melt-quenched amorphous InGaZnO4 (quench rate 270 K/ps), O atom (bonded to 2 Ga and 1 Zn; 2.63 Å from the defect) at an O vacancy holding one H (charge +1; as H on metal; the missing O was bonded to 1 In and 3 Zn; nearest metals Zn at 1.9 Å, Zn at 2.3 Å, In at 2.6 Å, Zn at 2.9 Å and Ga at 3.2 Å)
functional: r2SCAN
remark: such values missed their lab check; a learned potential made the glass; includes a lasting rearrangement of the glass
electric quadrupole coupling constant C_Q of the O-17 nucleus: 5.95 MHz
electric field gradient asymmetry parameter: 0.45